Computed values

Calculations on the (310) surface of Na3BeF5 (I4/mcm) with r²SCAN (remark: perhaps lowered by a distortion) yield a specific surface energy of 0.54 J/m².
Calculations on FeNbO4 (P-421m) with r²SCANh yield a net magnetization of 0.00 Bohr magnetons per atom.